amorphous-phase Ga2O3, reaction Ga-O + H2S → Ga-SH + H-O of one molecule with one Ga-O bond, one typical bond, r = 2.01 Å, θ(Ga–O–Ga) = 107°/131° to it, nearest neighbors of attacked Ga: 6 O, of leaving O: 3 Ga / r2SCAN on r2SCAN+rVV10 geometries (remark: the same calculation in r2SCAN+rVV10 missed its lab check on reaction energies; a learned potential made the glass; other bonds change too; the search is unsure in glasses with a metal) / reaction energy ΔE referenced to the isolated molecule and the bare glass, negative if favorable: 1.64 eV
decomposition of SiBrI2* into SiBrI* and I* over the Mo/Si-terminated (110) facet of MoSi2 in its tetragonal phase / RPBE//rev-vdW-DF2 (remark: not checked against measurements) / reaction energy for separately adsorbed reactants and products: -0.11 eV